First-principles data

MACE-MPA-0+D3(BJ) (machine-learned potential) run on hexagonal Na3Cl2I (P-6m2) finished: bulk modulus = 21 GPa
rev-vdW-DF2 run on trigonal CdAl2SnO6 (P-3m1) finished: bulk modulus = 92 GPa
GFN1-xTB (tight binding) run on hexagonal diamond Sn (P6_3/mmc) finished: bulk modulus = 58 GPa [experimental value: Sn (I41/amd): bulk modulus 52 GPa]
SevenNet-0 (machine-learned potential) run on tetragonal CoNi3CuAl5 (P4mm) finished: bulk modulus = 147 GPa
SevenNet-0 (machine-learned potential) run on IrCo2Al (P4/mmm) (remark: doubtful: it relaxed to a cell whose proportions differ from the given one's by over 8%) finished: bulk modulus = 244 GPa
DFT (PBEsol) run on Cu (remark: doubtful) finished: bulk modulus = 182 GPa [experimental value: bulk modulus 140 GPa (293 K, soft)]
PET-MAD-S 1.6 (machine-learned potential) run on InAlSbAs (Pmm2), on the lattice of InGaSbAs finished: bulk modulus = 55 GPa
r2SCAN meta-GGA run on Pb3SnTe4 (Cmmm) finished: bulk modulus = 42 GPa
MACE-MPA-0 (machine-learned potential) run on rhombohedral LiAgTa2O6 (R3) finished: bulk modulus = 112 GPa
rigid-ion Morse (force field) run on BaSrZr2O6 (Amm2) (remark: doubtful) finished: bulk modulus = 181 GPa
DFT (PBE) run on zinc-blende SiGe (F-43m) finished: bulk modulus = 74 GPa
rSCAN run on GaP finished: bulk modulus = 92 GPa [experimental value: bulk modulus 88.2 GPa (zincblende, ultrasonic)]
r2SCAN meta-GGA run on cubic MgAg (Pm-3m), fixed YAg cell finished: bulk modulus = 12 GPa [experimental value: unstrained MgAg (beta', Pm-3m): bulk modulus 68.6 GPa (single crystal, 77 K, from single-crystal elastic constants)]
MACE-MPA-0 (machine-learned potential) run on tetragonal PbAu2O4 (I4_1/a) finished: bulk modulus = 66 GPa
SevenNet-0 (machine-learned potential) run on Zr6PtZn (Pm-3) finished: bulk modulus = 101 GPa
DFT (PBE) run on HfAl (P4/mmm) finished: bulk modulus = 111 GPa